HSE06 on r2SCAN+rVV10 geometries predicts that magnesium-doped tetragonal Hf0.5Zr0.5O2 (space group P42/nmc) with Mg on 6.25% of its cation sites and compensating vacancies on 3.12% of its O sites (epitaxially strained to the (001) plane of the polar phase at 0% biaxial strain, in its own lowest-energy orientation, single Hf15Zr15Mg2O62 SQS) (remark: the same calculation in r2SCAN+rVV10 missed its lab check) has a total energy relative to the ferroelectric orthorhombic (Pca2_1) film of 10.2 meV per formula unit.